Simulation summary

compound; theory; shortest bond from adsorbate Si to surface Ni [Å]; shortest bond from adsorbate H to surface Ni [Å]; C-H bond length within the adsorbate [Å]; C-Si bond length within the adsorbate [Å]; longest Si-H bond length within the adsorbate [Å]
SiH3CH3 adsorbed on Ni-terminated δ-Ni2Si(100) (axes b < a < c); rev-vdW-DF2; 2.36; 1.52; 1.10; 1.88; 1.80